Compound & Space group & Method & Remark & Mixing energy relative to BaCuSb and SrCuSb in the P63/mmc structure [meV per atom] \\
\hline
BaSr3Cu4Sb4 & C2/m & rev-vdW-DF2 & doubtful: it includes the strain energy of another functional's geometry & 5.144 \\